Calculated properties

otherwise H-terminated Si(001)-2×1, band of the umbrella of GeH3 bonded to Si (mixed with the umbrella of GeH3 bonded to Ge; one mode per cell) at the reacting site after the step Ge2H6(g) → GeH3* + GeH3* (at neighbouring atoms of two dimers in one row (bare Si and bare Ge)), 2.4 nm² supercell by PBEsol (remark: not checked against measurements; the product may have lower forms) -> infrared intensity (per cell, field normal to the surface) 140 km/mol
amorphous SiO2 with a surface OH density of 4.1 nm⁻², band of the O-H stretch of weakly hydrogen-bonded OH bonded to Si (one mode per cell) at the reacting site after the step O-H* + SiCl4 → O-SiCl3* + HCl, 1.5 nm² supercell by PBEsol (remark: not checked against measurements; one small patch, and a learned potential made the glass; the product may have lower forms) -> infrared intensity (per cell, field normal to the surface) 53 km/mol
NH2/NH-terminated β-Si3N4(0001) (6.0 NH2 nm⁻², 6.0 NH nm⁻²), band of the scissor of NH2 bonded to Si (3 modes per cell) at the reacting site after the step N-H* + Hf(NEtMe)4 → N-Hf(NEtMe)3* + HNEtMe, 1.5 nm² supercell by rev-vdW-DF2 (remark: not checked against measurements; the product may have lower forms) -> infrared intensity (per cell, field normal to the surface) 49 km/mol